First-principles data

Q: What does HISS give for F on O's site in amorphous InGaZnO4 of low density (4.75 g/cm³) (at an O site originally bonded to Ga at 1.82 Å, In at 2.07 Å, In at 2.17 Å) (remark: a learned potential made the glass; not checked against measurements; one site in one model)?
A: The reaction energy of filling the O vacancy (negative if favourable) (from ½F2, charge 0 when empty and +1 when filled, Fermi level at the conduction band minimum) is -3.87 eV and the reaction energy of filling the O vacancy (negative if favourable) (from ½F2, charge +2 when empty and +1 when filled, Fermi level at the conduction band minimum) is -6.64 eV.